Simulation summary

With PET-MAD-S 1.6 (machine-learned potential), we obtain for Sc3GaAl3N7 [R3m] (uniaxial [1-100] strain of +2%) a volume per atom of 9.8 Å3/atom.

Calculations on BaAu2HfS4 [I222] with DFT-HSE06 yield a density ρ of 6.545 g/cc, a lattice constant a of 6.233 Å, a lattice parameter b of 8.211 Å, a lattice parameter c of 8.308 Å and an average nearest-neighbor distance at the 2-coordinate S site of 2.367 Å.

Calculations on BaCa5O6 [C2/m] with MACE-MPA-0 (machine-learned potential) yield a minimum optical phonon frequency ω_min at the Γ point (imaginary modes negative) of 104.1 cm^-1.

With DFT-PBEsol, we obtain for Au5Ag4 [I4/mmm] a volume per atom of 16.8 Å3/atom.

Calculations on Ru6PtNi2 [P-3m1] (P = 3 GPa) with HISS yield a near-Fermi-level density of states (DOS, window half-width ≈ 0.2 eV) of 0.783 states/eV per atom.

Calculations on Ca2MgSbBi [Cmc2_1] with GAM yield a minimum optical phonon frequency ω_min at the Γ point (imaginary modes negative) of 13.40 cm^-1.

Calculations on Sr4Au3Sb [I4/mmm] with HSE12s+SOC yield a near-Fermi-level density of states (DOS, window half-width ≈ 0.2 eV) of 0.433 states/eV per atom.

Calculations on PdCuSn [P4/nmm] with MACE-MPA-0 (machine-learned potential) yield a ΔE_f of -0.26 eV atom⁻¹.